Simulation summary

Task: estimate the r2SCAN+rVV10 result for the etch step *AlF2 + *O + HF(g) + HF(g) → *AlF2-F + *O-H + HF(g) (HF splitting its H-F bond over AlF2 and O, with a second HF as the proton's relay) on alpha-Al2O3(0001) bearing 5.1 terminal F/nm² and 5.1 bridging F/nm² after fluorination (1.37 nm² supercell) (remark: not checked against measurements; a better way to the gas may need less; other bonds change too; the product isn't quite the equation's).
Answer: desorption energy of the gaseous product 0.66 eV

Task: estimate the HSE06-D3(BJ)//r2SCAN+rVV10 with a CCSD(T) cluster correction result for the reaction O-SiMe(NMe2)2* + H2O → O-SiMe(NMe2)(OH)* + HNMe2 (co-reactant's ligand exchange; following O-H* + SiMe(NMe2)3 → O-SiMe(NMe2)2* + HNMe2; the grafted Si is bonded to one O of the surface) on α-cristobalite SiO2(101) at a hydroxyl coverage of 4.9 nm⁻² (one OH per silanol Si) (1.63 nm² surface cell) (remark: not checked against measurements; includes a rearrangement after desorption; the by-product is still bonded).
Answer: desorption energy of the gaseous product -0.37 eV

Q: What does HSE06-D3(BJ)//r2SCAN+rVV10 give for the reaction Si-H* + AlH3(NMe3) → Si-AlH2(NMe3)* + H2 (ligand exchange on a hydrogen-ended surface) on H:Si(100)-2×1 with both atoms of every dimer singly terminated (1.18 nm² surface cell) (remark: not checked against measurements; includes a rearrangement after desorption)?
A: The desorption energy of the gaseous product is -0.06 eV.